Calculated properties

BiTeF (P63mc, hexagonal) / PBEsol / volume per atom 26.7 Å^3/atom
PdIn2 (Fm-3m) / SevenNet-l3i5 (machine-learned potential) / volume per atom 22.7 Å^3/atom
In2Al4Sb3As3 (P3m1, trigonal) / LDA / volume per atom 27.1 Å^3/atom
RuCoGa2 (C2/m, monoclinic) / SevenNet-l3i5 (machine-learned potential) / volume per atom 13.1 Å^3/atom